DFT results

Task: estimate the r2SCAN, for its lowest face result for Zr₇Pb₂C₆ (space group P3̄m1, No. 164).
Answer: specific surface energy 0.16 J/m^2 and workfunction ϕ 4.83 eV

Task: estimate the r2SCAN+rVV10, for its lowest face result for MgNiO₃ (space group R3̄, No. 148).
Answer: specific surface energy 1.21 J/m^2 and surface IP 7.74 eV

Q: What does r2SCAN, for its lowest face give for vanadium monoxide (space group Pmmn, No. 59)?
A: The specific surface energy is 1.40 J/m^2 and the surface IP is 1.98 eV.

Q: What does r2SCAN, for its lowest face give for W₁₇InAs₂ (space group P4/mmm, No. 123)?
A: The specific surface energy is 0.28 J/m^2 and the workfunction ϕ is 4.23 eV.

Q: What does r2SCAN, for its lowest face give for ThCo₃ (space group Pnma, No. 62)?
A: The specific surface energy is 1.30 J/m^2 and the workfunction ϕ is 3.09 eV.

Task: estimate the r2SCAN, for its lowest face result for Sr₅Rh₁₆O₃₂ (space group Cm, No. 8).
Answer: specific surface energy 0.33 J/m^2 and workfunction ϕ 4.81 eV

Task: estimate the r2SCAN+rVV10, for its lowest face result for Na₂Y₂Hg₃ (space group I4/mmm, No. 139).
Answer: specific surface energy 0.24 J/m^2 and workfunction ϕ 2.59 eV

Q: What does r2SCAN+rVV10, for its lowest face give for NaLiLa₇Co₄Zn₄B₄ (space group I4mm, No. 107)?
A: The specific surface energy is 0.31 J/m^2 and the workfunction ϕ is 2.66 eV.

Q: What does r2SCAN+rVV10, for its lowest face give for RbTiTe₂ (space group R3̄m, No. 166)?
A: The specific surface energy is 0.26 J/m^2 and the workfunction ϕ is 3.45 eV.

Q: What does r2SCAN+rVV10, for its lowest face give for Ca₅Te₃ (space group P4/nmm, No. 129)?
A: The specific surface energy is 0.37 J/m^2 and the workfunction ϕ is 2.86 eV.

Task: estimate the r2SCAN, for its lowest face result for fcc aluminum.
Answer: specific surface energy 0.94 J/m^2 and workfunction ϕ 4.09 eV
As measured, it has a work function of 4.3 eV (approximate value).

Q: What does r2SCAN+rVV10, for its lowest face give for Cu₄Sn₂I (space group R3̄m, No. 166)?
A: The specific surface energy is 0.35 J/m^2 and the workfunction ϕ is 5.33 eV.

Task: estimate the r2SCAN+rVV10, for its lowest face result for Ba₂Nd₂Cd₂H (space group I4̄, No. 82).
Answer: specific surface energy 0.37 J/m^2 and workfunction ϕ 2.65 eV

Q: What does r2SCAN+rVV10, for its lowest face give for RbVN₂ (space group C2/c, No. 15)?
A: The specific surface energy is 0.28 J/m^2 and the surface IP is 2.98 eV.

Task: estimate the r2SCAN+U, for its lowest face result for Li₄Mn₉O₂₀ (space group P1̄, No. 2).
Answer: specific surface energy 0.31 J/m^2 and surface IP 6.44 eV